Simulation summary

B1WC predicts that the point defect Mo_Mg in ilmenite-type magnesium metasilicate (1 out of 8) has a computed widest gap in the density of states around E_F of 3.695 eV, a total magnetic moment per cell of 2 μB and a largest atomic spin magnetic moment of 1.649 μB. As measured, undoped MgSiO3 (enstatite, Pbca) has a band gap of 8.8 eV (300 K, normal-incidence specular reflectance).